Simulation summary

Task: estimate the harmonic transition-state theory on optB88-vdW//rev-vdW-DF2 result for the reaction Ru(CH3)Cp(CO)2* → Ru(CH2)Cp(CO)2* + H* on Ru(0001) precovered with 1.9 (Cp) per nm² (simulation cell of 1.59 nm² in the surface plane) (remark: the same calculation in rev-vdW-DF2 missed its lab check on clean surfaces' barriers; may be too fast, as any rise to the separated fragments isn't counted).
Answer: log10 of the forward rate constant in s⁻¹ (200 °C) 7.0, log10 of the forward rate constant in s⁻¹ (300 °C) 8.0, log10 of the forward rate constant in s⁻¹ (400 °C) 8.7 and log10 of the reaction probability per collision from the gas (300 °C, if the layer doesn't block it) 0.0

Q: What does r2SCAN+rVV10 give for an individual F atom on the (110) surface of Rh (remark: this method missed its lab check on barriers; the slab's magnetism may be an artefact)?
A: The hopping diffusion barrier in the easiest direction is 0.156 eV and the hopping diffusion barrier in the second easiest direction is 0.188 eV.

Task: estimate the r2SCAN+rVV10 result for the reaction Si-O-H* + ZrCl4 → Si-O-ZrCl3* + HCl (next cycle's ligand exchange; following O-H* + SiCl4 → O-SiCl3* + HCl and then O-SiCl3* + H2O → O-SiCl2(OH)* + HCl and then O-SiCl2(OH)* + H2O → O-SiCl(OH)2* + HCl and then O-SiCl(OH)2* + H2O → O-Si(OH)3* + HCl; the grafted Si is bonded to one O of the surface) on α-cristobalite SiO2(101) slab with 4.9 single Si–OH groups per square nanometer of surface (periodic cell with a 1.63 nm² cross section).
Answer: zero-point correction to the activation barrier (from the adsorbed state) -0.13 eV, zero-point correction to the transition-state energy (relative to the separated reactants) -0.11 eV, zero-point correction to the adsorption energy before reaction 0.02 eV and zero-point correction to the reaction energy (from the separated reactants to the separated products) -0.13 eV

Task: estimate the optB86b-vdW on r2SCAN geometries result for vanadium on the Zr site in zirconium disilicide (ZrSi2) (space group Cmcm, no. 63) (chemical potentials bounded by the elemental phases or spontaneous vacancy formation, competing compounds not considered) (remark: not checked against measurements).
Answer: solution energy (Zr-rich, V from bulk V) 1.92 eV and solution energy (Si-rich, V from bulk V) -0.09 eV

Task: estimate the PBEsol on HSE06 geometries result for Se on the O site in m-zirconia (charge -1, spin 1/2, on the O site with 3 Zr at a mean 2.09 Å, about C1 symmetry, nucleus: O with 4 Zr at 2.14 to 2.22 Å, 2.16 Å from the atom with the most spin).
Answer: isotropic ¹⁷O hyperfine coupling a 1.97 MHz, axial ¹⁷O hyperfine coupling b (A∥ = a + 2b) -2.34 MHz, quadrupole coupling eQVzz/h of ¹⁷O -0.84 MHz and net spin on the atom (in its Voronoi cell) 0.032 electrons

Q: What does PBEsol ΔSCF on r2SCAN geometries give for the Al–O complex (Al_La–O_i) in hexagonal lanthanum oxide (space group P-3m1, no. 164) (charge -2, atom: Al with 4 O at 1.77 to 1.82 Å, part of the defect) (remark: such values missed their lab check, which had only other elements)?
A: The core-level Al 2p binding-energy shift (relative to Al on La's site at charge 0) is -0.24 eV.

Q: What does r2SCAN ΔSCF give for an O atom (neighbours Ga at 1.88 Å (which has 4 O), Ga at 1.94 Å (3 O), Ga at 1.94 Å (5 O), Zn at 2.47 Å (5 O); 2.66 Å from the defect) at interstitial H (charge -1; as H on metal; nearest metals Ga at 1.5 Å, Zn at 2.1 Å, Ga at 2.5 Å, Ga at 2.8 Å and Ga at 2.9 Å) in amorphous Ga-Zn oxide (Ga:Zn = 5:1) (remark: not checked against measurements; a learned potential made the glass; usually not the lowest form at this charge; without the cell's charged background, about 0.2 eV higher per unit of positive charge)?
A: The core-level O 1s binding-energy shift (relative to its element's mean in the defect-free film) is 0.21 eV.

Q: What does ωB97X-D3(BJ) give for the gas-phase protolysis Ru(EtCp)(dmpd) + HI → Ru(dmpd)I + EtCpH (EtCpH: 1-ethylcyclopentadiene, dmpd: 2,4-dimethylpentadienyl)?
A: The Ru-C distance (reacting bond in the first reactant) is 2.18 Å, the Ru-C Mayer bond order (reacting bond in the first reactant) is 2.23, the Hirshfeld charge on the Ru in the first reactant is 0.34 e, the H-I distance (reacting bond in the second reactant) is 1.61 Å and the H-I Mayer bond order (reacting bond in the second reactant) is 0.99.